Calculated properties

When a Si dangling bond (backed by three O) (charge +1; 3.4 Å into the amorphous SiO2 from the interface; nearest its centre are Si at 0.0 Å, O at 1.6 Å and O at 1.6 Å) in a stack of SiO2 on Si(001) is calculated with PBEsol on HSE06 geometries (remark: atoms' shifts narrowly missed their lab check; one small model of the interface), the change in O 1s binding energy on introducing the defect (initial-state model, single atom, higher in value of 2 kinds of site 3.6 Å from the defect centre) is 1.44 eV, the defect-induced O 1s BE shift in the initial-state approximation (one atom, 3.8 Å from the defect center) is 0.73 eV, the defect-induced O 1s BE shift in the initial-state approximation (one atom, 3.9 Å from the defect center) is 1.00 eV and the defect-induced O 1s BE shift in the initial-state approximation (one atom, 4.2 Å from the defect center) is 0.75 eV. We ran PBEsol ΔSCF on r2SCAN+rVV10 geometries on an N atom (bonded to N and O, and to Ti of the surface) of intact adsorbed N2O on bare TiN(100) (coverage 0.86 per nm²) (remark: not checked against measurements; at best metastable, as a reacted form is lower) and found that its core-level N 1s binding-energy shift (relative to N bonded to N and O in gaseous N2O, after adding the adsorbate-free surface's work function) is -8.27 eV. We ran r2SCAN+rVV10 on atomic F adsorbed on hydroxylated anatase TiO2(001), with 4.7 terminal OH per nm² (surface concentration 0.78E14 cm-2) (remark: the real surface's reconstruction is left out) and found that its shortest bond from adsorbate F to surface Ti is 1.91 Å. When an F atom (bonded to 2 Al of the surface) of reacted SF6 (split into F3S (on Ru), 2 × F (on Al and Ru) and F (on Al)) on clean (110)-oriented RuAl surface (areal coverage of 1.00 per square nanometer) is calculated with RPBE ΔSCF on r2SCAN+rVV10 geometries (remark: not checked against measurements; other products may be lower), the F 1s BE shift (after adding the work function of the surface without adsorbates, reference: F attached to S in SF$_6$ vapor) is -5.31 eV. We ran PBEsol on HSE06 geometries on a complex of C replacing Al and a vacancy on the Al sublattice in alpha-aluminium oxide (charge +3, spin 5/2, about C1 symmetry, nucleus: Al with 6 O at 1.83 to 2.00 Å, 1.98 Å from the atom with the most spin) and found that its ²⁷Al C$_Q$ is 4.96 MHz and its net unpaired spin inside the atomic Voronoi polyhedron is -0.012 electrons. When bulk InP (F-43m) in which 1.56% of the indium sites are occupied by tin (impurity density 3.1×10²⁰ cm⁻³) (periodically repeated neutral impurity, at the pure host's r2SCAN+rVV10 lattice constants, SOC not included) is calculated with r2SCAN meta-GGA (remark: the same calculation in HSE06 missed its lab check), the calculated E$_g$(charged) − E$_g$(neutral) for the undoped host with as many extra electrons in jellium is -0.005 eV. When sulfur adatom on free-standing single-layer 1T-ZrS$_2$ is calculated with HSE06 hybrid DFT (remark: one charge is never the lowest in HSE06 (negative U); such values missed their lab check), the (2+/+) double donor level above the valence band is 0.51 eV, the (2+/+) double donor level below the conduction band is 1.55 eV, the ε(+2/+1) − E$_{vac}$ is -6.60 eV, the (0/-) acceptor level above the valence band is 2.51 eV, the (0/-) acceptor level below the conduction band is -0.45 eV and the ε(0/-1) − E$_{vac}$ is -4.60 eV. We ran PBEsol with a finer k-mesh on r2SCAN+rVV10 geometries on a short-circuited Cu(001)/PbZr$_{0.5}$Ti$_{0.5}$O$_3$(001)/Cu(001) capacitor with a tetragonal P4mm film (17 cation planes thick, ending in (Zr,Ti)O2, ordered alloy, fcc Cu strained to fit the film, abrupt single-domain model) (remark: the same calculation in HSE06 missed its lab check; a band edge may be pinned at the Fermi level) and found that its n-type SBH (polarization away from the interface) is 1.16 eV, its n-type SBH (polarization into the interface) is 0.16 eV, its hole barrier Φ$_h$ at the interface with negative bound polarization charge is 1.24 eV and its Schottky barrier for holes Φ$_{Bp}$ (P toward the contact) is 2.25 eV. We ran r2SCAN meta-GGA on a Ga atom (bonded to 4 O at 1.79 to 1.94 Å) in amorphous In-Ga-Zn-O (In:Ga:Zn = 4:2:3) (defect-free, melt-quenched sample 6) (remark: such values missed their lab check; a learned potential made the glass; the sign means little, as η is near 1) and found that its C_Q(⁷¹Ga) is 26.2 MHz and its quadrupole asymmetry parameter η is 0.99. We ran r2SCAN meta-GGA on oxygen vacancy in amorphous indium–gallium–zinc oxide (In:Ga:Zn atomic ratio 5:1:6) (simulation cell of 162 atoms, sample ID 1, Fermi level at the conduction band bottom, energies vs. ½O$_2$) (remark: a learned potential made the glass; not checked against measurements; the highest saddle's energy is only estimated) and found that its formation plus migration energy for long-range diffusion, from the lowest-energy site, charge state +2 is 2.36 eV. When an O atom (bonded to 2 Hf at 2.02 to 2.37 Å and 1 Zr at 2.05 Å; 4.2 Å from the defect's centre; 2.9 Å into the orthorhombic Hf0.5Zr0.5O2 from the interface) at interstitial H (charge -1; 4.1 Å into the orthorhombic Hf0.5Zr0.5O2 from the interface) in a stack of orthorhombic Hf$_{0.5}$Zr$_{0.5}$O$_2$(100) slab supported on non-crystalline SiO$_2$ is calculated with r2SCAN ΔSCF on HSE06 geometries (remark: atoms' shifts narrowly missed their lab check; one small model of the interface; the alloy is an ordered stand-in), the O 1s core-level shift (CLS) referenced to the same atom in the defect-free cell is -0.06 eV. When ZrO$_2$:Sc (Pca2₁, 6.25% cation-site substitution, 1.56% of O sites vacant for charge balance) (film orientation (001), biaxial strain 0%, one Zr$_{30}$Sc$_2$O$_{63}$ SQS, switching path: uniform, via Pbcm, oxygen through the cation planes) is calculated with r2SCAN+rVV10, the transition-state volume per cation is 33.19 Å3 and the calculated bandgap (at the transition state) is 3.7 eV. We ran r2SCAN meta-GGA on decohesion between adjacent (110) planes in lithium fluoride [Fm$\bar{3}$m, cubic] (both surfaces Li–F terminated, initial interplanar distance 1.41 Å at the cleavage plane) (remark: on a k-mesh that may miss the band edges) and found that its calculated E$_g$ with the two halves rigidly pulled apart by 1.05 Å is 7.63 eV, its calculated E$_g$ with the two halves rigidly pulled apart by 1.4 Å is 6.94 eV, its calculated E$_g$ with the two halves rigidly pulled apart by 1.9 Å is 6.32 eV, its calculated E$_g$ with the two halves rigidly pulled apart by 2.6 Å is 5.92 eV and its calculated E$_g$ with the two halves rigidly pulled apart by 3.6 Å is 5.85 eV. When a surface Mo atom (bonded to 10 Mo, and to Cl of the adsorbate; 1.2 Å below the adsorbate-free surface's top heavy atom) beside reacted BCl3 (split into BCl2 (on Mo and O) and Cl (on Mo)) on Mo(110), with half a layer of O in threefold hollows (2×1) (coverage 0.89 per nm²) is calculated with r2SCAN ΔSCF on r2SCAN+rVV10 geometries (remark: its lab check passed, but had no case like this; other products may be lower), the E$_B$(Mo 3d5/2) (E$_F$ = 0, calibrated to one experimental line) is 227.64 eV, the Mo 3d5/2 BE shift from the substrate signal is -0.25 eV, the initial-state contribution to the Mo 3d5/2 core-level shift relative to the substrate peak is -0.13 eV and the ΔBE_final(Mo 3d5/2) vs. substrate peak is -0.12 eV. We ran DD-RSH-CAM + a hydrogenic model with r2SCAN's band mass on Au replacing Ge in alpha-germanium monotelluride (remark: spin-orbit coupling matters here, and is left out; less sure for a partly filled d or f shell; this method missed its lab check) and found that its (0/-) acceptor level above the valence band is 0.00 eV and its (0/-) acceptor level below the conduction band is 0.55 eV. When the reaction O-H* + Mo(C6H6)2 → O-Mo(C6H6)(C6H6·H)* on β-Si3N4(0001) with 6.0 OH and 6.0 NH per nm² (1.50 nm² cell, gas at 10 Pa) is calculated with transition-state theory on ωB97M-V//r2SCAN+rVV10 (remark: r2SCAN+rVV10 missed its lab check on sticking probabilities; a lower path may exist; a structure isn't fully relaxed; the product can fall back, so it assumes a further step that takes 1 s; the slab has a lower form), the log₁₀ of the net reaction rate per surface site (s⁻¹) at 150 °C, side reactions ignored is -12.3, the log₁₀ of the net reaction rate per surface site (s⁻¹) at 250 °C, side reactions ignored is -12.1, the log₁₀ of the net reaction rate per surface site (s⁻¹) at 350 °C, side reactions ignored is -12.4 and the log₁₀ of the net reaction rate per surface site (s⁻¹) at 450 °C, side reactions ignored is -12.5. We ran r2SCAN+rVV10 on NbCl$_5$ on clean Rh(111) (molecular adsorption, coverage 1.01 nm⁻²) (remark: at best metastable, as a reacted form is lower in r2SCAN+rVV10) and found that its energy cost of deforming the surface to its adsorbed geometry is 0.36 eV, its ΔE$_{def}$ of the adsorbate is 2.73 eV, its interaction energy between the distorted adsorbate and distorted surface is -7.10 eV, its nonlocal vdW term of the adsorption energy is -0.96 eV, its ΔZPVE upon adsorption is 0.01 eV and its highest harmonic vibrational frequency of the adsorbate is 355 1/cm. When gaseous HfCl4(C2H4) (name: tetrachloro(ethylene)hafnium) is calculated with binary-encounter-Bethe (BEB) theory on Hartree-Fock orbitals with an ωB97M-V threshold (remark: not checked against measurements; Hartree-Fock's electronic state may differ from DFT's), the maximum total electron-impact ionization cross section is 20.1 Å² and the electron energy at the ionization cross section maximum is 73 eV. We ran DFT (PBEsol) on the band of the O-H stretch of hydrogen-bonded OH bonded to In and Si (one mode per cell) at the reacting site after the step O-H* + InMe3 → O-InMe2* + CH4 on α-cristobalite SiO2(101) with 4.9 single silanols per nm² (1.6 nm² cell) (remark: the product may have lower forms) and found that its mean length of the bonds involved in the stretch is 0.992 Å. When an In atom (bonded to 6 O; 3.17 Å from the defect) at interstitial H (charge +1; as a hydroxyl; nearest metals Zn at 2.3 Å, In at 2.6 Å, Ga at 2.7 Å, In at 2.7 Å and In at 2.9 Å) in amorphous In-Ga-Zn-O (In:Ga:Zn = 4:1:1) is calculated with HSE06 on r2SCAN geometries (remark: such values missed their lab check, which had only other elements; a learned potential made the glass; includes a lasting rearrangement of the glass), the ¹¹⁵In quadrupolar coupling constant C_Q is -163 MHz. We ran HSE06 on r2SCAN+rVV10 geometries on the P21/c monoclinic phase of ZrO$_2$ with Sr dopants at 3.12% of cation sites and charge-neutralizing O vacancies at 1.56% of sites (in-plane lattice fixed to the polar phase's (001) plane at +3% biaxial strain, most stable orientation of this phase, one Zr$_{31}$SrO$_{63}$ special quasirandom structure) (remark: not checked against measurements) and found that its energy referenced to the polar Pca21 film is -112.4 meV per formula unit. When H interstitial in an amorphous HfO$_2$ stack sandwiched between TiN(001) electrodes, with 5.2 more O atoms per nm² (at interface 1, 2.4 Å away from the last atomic plane of the electrode, 8.6×10¹³ cm⁻²) is calculated with DFT (PBEsol) (remark: one site in one model), the number of electrons transferred from the defect to the electrode (Bader) is 0.28 and the Bader charge of the H atom is 0.59 e. When loss of one H atom from adsorbed SiH$_2$Br to the surface, forming SiHBr* and H*, on Si-terminated TaSi$_2$(10$\bar{1}$2) is calculated with harmonic transition-state theory on RPBE//rev-vdW-DF2 (remark: the surface itself rearranges; further bonds break past the saddle), the log10 of the reverse rate coefficient in s⁻¹ per surface site at 300 °C, for unit coverages of the reacting species is 10.4. We ran r2SCAN meta-GGA on an O atom (bonded to 1 In, 1 Ga and 1 Zn; 2.47 Å from the defect) at an O vacancy holding two H (charge 0; as two H on metals; the missing O was bonded to 2 In, 1 Ga and 1 Zn; nearest metals Zn at 2.0 Å, Ga at 2.4 Å, In at 2.5 Å, In at 2.5 Å and Ga at 3.3 Å) in InGaZnO$_4$ in a low-density amorphous state at 4.75 g/cm³ (remark: such values missed their lab check; a learned potential made the glass; the sign means little, as η is near 1) and found that its C_Q (e²qQ/h) of ¹⁷O is -4.23 MHz and its quadrupole asymmetry parameter η is 0.93.